compound  symmetry  system  theory  remark  result
InP  F-43m  intrinsic stacking fault on (111), in a short supercell  r2SCAN meta-GGA  -  expansion normal to the fault 0.014 Å
clean GaAs(111)A-(2×2) surface  -  reaction CBr4(g) → CBr3* + Br* (dissociative adsorption; CBr3 goes to the As atom and Br to the Ga atom) at two bonded surface atoms (bare Ga and bare As), 1.66 nm² cell  r2SCAN+rVV10  not checked against measurements; other bonds change too  reaction energy (from the separated reactants to the product) -1.82 eV
gaseous [ZnBr2]2  -  name: zinc dibromide dimer  ωB97X-D3(BJ)  -  zero-point energy 0.115 eV; lowest harmonic wavenumber 14 cm-1; highest harmonic wavenumber 352 cm-1
gas-phase reaction Ru(CH2CHCH2)2(cod) → Ru(cyclo[CH2CH2CHCHCH2CHCHCH])(CH2CHCH2) + CH3CHCH2  -  cod: 1,5-cyclooctadiene  transition-state theory on CCSD(T)//PBE0-D3(BJ) with Lindemann falloff  the same calculation in ωB97M-V missed its lab check on main-group rates  log10 of the rate constant in s⁻¹ (300 °C, in 100 Pa of N2) -10.5